Simulation summary

| crystal | space group | case | experiment | functional | remark | result |
|---|---|---|---|---|---|---|
| AgHoTe₂ | I4₁/amd | - | - | GGA-PBEsol | - | largest atomic spin magnetic moment 3.606 μ_B |
| tetragonal Ti₃Bi₄O₁₂ | - | relaxed from Fmmm | Ti3Bi4O12 (phase not stated): band gap = 3.2 eV | PBE+U | - | calculated bandgap 1.46 eV |
| PdPtSi | P-43m | - | - | r²SCAN | - | near-Fermi-level density of states (DOS, window half-width ≈ 0.4 eV) 0.417 states/eV per atom |
| cubic Li₃Sb | - | lattice parameters set to Li₃Bi values | - | GGA-PBE | - | mean nearest-neighbor separation 2.908 angstrom; avg. NN distance at the Sb site (8 neighbors) 2.908 angstrom |
| I-AuBr | - | - | - | PBE+D3(BJ) | - | frequency of the lowest Γ-point optical mode (negative values denote imaginary frequencies) 14.35 cm⁻¹ |
| NiTe | P6₃/mmc | lattice parameters set to CrTe values | - | HSE | - | largest atomic spin magnetic moment 1.384 μ_B |
| SmNaS₂ | P4/mmm | - | - | PET-OMat-S (machine-learned potential) | - | c44 21.78 GPa; Poisson's ratio from the Hill-averaged bulk and shear moduli 0.266; polycrystalline longitudinal sound velocity 4.957 km s⁻¹; aggregate shear-wave velocity V_S 2.800 km s⁻¹; Debye temperature Θ_D from the average sound velocity 325.8 K |
| IrNi2 | I4/mcm | - | - | GGA-PBE | - | net magnetization 0.32 μB/atom |
| NiRuGe₄ | R-3m | +2% uniaxial deformation along [11-20] | - | GGA-PBE | - | atomic volume 16.9 Å³ per atom |
| VIrSr₂O₆ | I4/m | - | - | GGA-PBE | doubtful | mean nearest-neighbor separation 2.065 angstrom |
| CoAl | Pm-3m | lattice parameters set to TiCo values | unstrained CoAl (Pm-3m): band gap = 0 eV (metallic, no gap) | vdW-DF-cx | - | calculated bandgap 0.00 eV |
| In₂SbBi | R3m | (0001) plane strained biaxially by +0.8% | - | PBE+D3(BJ) | - | strain energy per atom 1.088 meV per atom; average in-plane stress (σ_xx + σ_yy)/2 (tensile > 0) 0.574 GPa |